Simulation summary

Within r²SCAN+rVV10//rev-vdW-DF2, the O-transfer step from adsorbed PFO to the Ir(111) surface, PFO* → PF* + O* (remark: not checked against measurements) is found to have a ΔE of reaction with adsorbates at infinite separation of 0.33 eV.